DFT results

compound  system  functional  remark  result
bare Rh(111)  S atom (bonded to 2 C, and to Rh of the surface) of intact adsorbed thiophene, coverage 1.01 per nm²  r2SCAN ΔSCF on r2SCAN+rVV10 geometries  not checked against measurements; at best metastable, as a reacted form is lower  core-level S 2p3/2 binding-energy shift (relative to S bonded to 2 C in gaseous thiophene, after adding the adsorbate-free surface's work function) -1.12 eV; initial-state part of the S 2p3/2 shift (relative to S bonded to 2 C in gaseous thiophene, after adding the adsorbate-free surface's work function) 1.93 eV; final-state (screening) part of the S 2p3/2 shift (relative to S bonded to 2 C in gaseous thiophene, after adding the adsorbate-free surface's work function) -3.05 eV
Si(100)-(2×1):H with H–Si–Si–H dimers  S atom (in ClOS; bonded to O and Cl) of reacted SOCl2 (split into ClOS (on Si) and Cl (on Si)), coverage 0.85 × 10¹⁴ cm⁻²  HSE06 ΔSCF on r2SCAN+rVV10 geometries  not checked against measurements; other products may be lower; less sure, as electrons probably drifted into a level that the hole pulls down  core-level S 2p3/2 binding-energy shift (relative to S bonded to O and 2 Cl in gaseous SOCl2) -5.07 eV
bare W(110)  S atom (in CH3O2S; bonded to 2 O and C, and to W of the surface) of reacted MeSO3H (split into CH3O2S (on W) and OH (on W)), coverage 0.88 per nm²  r2SCAN ΔSCF on r2SCAN+rVV10 geometries  not checked against measurements; other products may be lower  core-level S 2p3/2 binding-energy shift (relative to S bonded to 3 O and C in gaseous MeSO3H, after adding the adsorbate-free surface's work function) -3.50 eV; initial-state part of the S 2p3/2 shift (relative to S bonded to 3 O and C in gaseous MeSO3H, after adding the adsorbate-free surface's work function) -0.11 eV; final-state (screening) part of the S 2p3/2 shift (relative to S bonded to 3 O and C in gaseous MeSO3H, after adding the adsorbate-free surface's work function) -3.39 eV
adsorbate-free Mo(110)  S atom (bonded to 4 Mo of the surface) of reacted SOCl2 (split into S (on Mo), O (on Mo) and 2 × Cl (on Mo)), coverage 0.89 × 10¹⁴ cm⁻²  r2SCAN ΔSCF on r2SCAN+rVV10 geometries  not checked against measurements; other products may be lower  core-level S 2p3/2 binding-energy shift (relative to S bonded to O and 2 Cl in gaseous SOCl2, after adding the adsorbate-free surface's work function) -8.16 eV; initial-state part of the S 2p3/2 shift (relative to S bonded to O and 2 Cl in gaseous SOCl2, after adding the adsorbate-free surface's work function) -4.41 eV; final-state (screening) part of the S 2p3/2 shift (relative to S bonded to O and 2 Cl in gaseous SOCl2, after adding the adsorbate-free surface's work function) -3.75 eV
adsorbate-free Co(0001)  S atom (in C4H9S; bonded to C, and to 3 Co of the surface) of reacted BuSH (split into C4H9S (on Co) and H (on Co)), coverage 1.19 × 10¹⁴ cm⁻²  RPBE ΔSCF on r2SCAN+rVV10 geometries  not checked against measurements; other products may be lower  core-level S 2p3/2 binding-energy shift (relative to S bonded to H and C in gaseous BuSH, after adding the adsorbate-free surface's work function) -2.10 eV
OH-terminated α-cristobalite SiO2(101) bearing 4.9 single Si–OH groups per square nanometer  S atom (in Cl2HMoOS; bonded to H and Mo; accepting an H bond from O) of the adsorbed product of the step O-MoOCl3* + H2S → O-MoOCl2(SH)* + HCl (earlier: MoOCl4 binds at O-H and loses Cl as HCl), coverage 0.61 × 10¹⁴ cm⁻²  HSE06 ΔSCF on r2SCAN+rVV10 geometries  not checked against measurements; the product may have lower forms  core-level S 2p3/2 binding-energy shift (relative to S bonded to 2 H in gaseous H2S) -1.74 eV
clean m-HfO2(-111)  S atom (in C2H5S; bonded to C, and to Hf of the surface; accepting an H bond from O) of reacted EtSH (split into C2H5S (on Hf) and H (on O)), coverage 0.76 × 10¹⁴ cm⁻²  HSE06 ΔSCF on r2SCAN+rVV10 geometries  not checked against measurements; other products may be lower  core-level S 2p3/2 binding-energy shift (relative to S bonded to H and C in gaseous EtSH) -2.70 eV
hydroxylated α-Al2O3(0001), with 15.3 bridging OH per nm²  S atom (in CH3O3S, which has no bond to the surface; bonded to 3 O and C; accepting an H bond from O) of reacted MeSO3H (split into CH3O3S (with no bond to the surface) and H (on O)), coverage 0.73 per nm²  PBEsol ΔSCF on r2SCAN+rVV10 geometries  not checked against measurements; other products may be lower  core-level S 2p3/2 binding-energy shift (relative to S bonded to 3 O and C in gaseous MeSO3H) -2.49 eV
adsorbate-free Ru(0001)  S atom (bonded to H and C, and to 2 Ru of the surface) of intact adsorbed BuSH, coverage 0.99 × 10¹⁴ cm⁻²  PBEsol ΔSCF on r2SCAN+rVV10 geometries  not checked against measurements; at best metastable, as a reacted form is lower  core-level S 2p3/2 binding-energy shift (relative to S bonded to H and C in gaseous BuSH, after adding the adsorbate-free surface's work function) 0.07 eV
bare β-Ga2O3(010)  S atom (in C2H5S; bonded to C, and to 2 Ga of the surface) of reacted EtSH (split into C2H5S (on Ga) and H (on O)), coverage 0.73 per nm²  HSE06 ΔSCF on r2SCAN+rVV10 geometries  not checked against measurements; the surface is metastable, as it has a lower form; other products may be lower  core-level S 2p3/2 binding-energy shift (relative to S bonded to H and C in gaseous EtSH) -0.53 eV
bare (100) face of TiN  S atom (bonded to 3 O and C) of intact adsorbed MeSO3H, coverage 0.86 × 10¹⁴ cm⁻²  RPBE ΔSCF on r2SCAN+rVV10 geometries  not checked against measurements; at best metastable, as a reacted form is lower  core-level S 2p3/2 binding-energy shift (relative to S bonded to 3 O and C in gaseous MeSO3H, after adding the adsorbate-free surface's work function) -2.46 eV
adsorbate-free Cu(111)  S atom (bonded to 3 Cu of the surface) of reacted COS (split into CO (on Cu) and S (on Cu)), coverage 1.14 × 10¹⁴ cm⁻²  PBEsol ΔSCF on r2SCAN+rVV10 geometries  not checked against measurements; other products may be lower  core-level S 2p3/2 binding-energy shift (relative to S bonded to C in gaseous COS, after adding the adsorbate-free surface's work function) -4.94 eV
bare NiAl(110)  S atom (bonded to H and C, and to Ni of the surface) of intact adsorbed MeSH, coverage 1.08 per nm²  RPBE ΔSCF on r2SCAN+rVV10 geometries  not checked against measurements  core-level S 2p3/2 binding-energy shift (relative to S bonded to H and C in gaseous MeSH, after adding the adsorbate-free surface's work function) -1.07 eV
bare (0001) β-Si3N4  S atom (in SH; bonded to H, and to Si of the surface; donating an H bond to N) of reacted H2S (split into SH (on Si) and H (on N)), coverage 0.67 × 10¹⁴ cm⁻²  HSE06 ΔSCF on r2SCAN+rVV10 geometries  not checked against measurements; the surface is metastable, as it has a lower form; other products may be lower  core-level S 2p3/2 binding-energy shift (relative to S bonded to 2 H in gaseous H2S) -2.85 eV
pristine am-InGaZnO4 surface  S atom (in C2H5S; bonded to C, and to 2 Zn of the surface) of reacted EtSH (split into C2H5S (on Zn) and H (on O)), coverage 0.86 × 10¹⁴ cm⁻²  PBEsol ΔSCF on r2SCAN+rVV10 geometries  not checked against measurements; one small patch, and a learned potential made the glass; other products may be lower  core-level S 2p3/2 binding-energy shift (relative to S bonded to H and C in gaseous EtSH) -0.98 eV
bare (110) face of RuAl  S atom (bonded to 2 H, and to 2 Ru of the surface) of intact adsorbed H2S, coverage 1.00 × 10¹⁴ cm⁻²  r2SCAN ΔSCF on r2SCAN+rVV10 geometries  not checked against measurements; at best metastable, as a reacted form is lower  core-level S 2p3/2 binding-energy shift (relative to S bonded to 2 H in gaseous H2S, after adding the adsorbate-free surface's work function) -1.16 eV; initial-state part of the S 2p3/2 shift (relative to S bonded to 2 H in gaseous H2S, after adding the adsorbate-free surface's work function) 2.73 eV; final-state (screening) part of the S 2p3/2 shift (relative to S bonded to 2 H in gaseous H2S, after adding the adsorbate-free surface's work function) -3.89 eV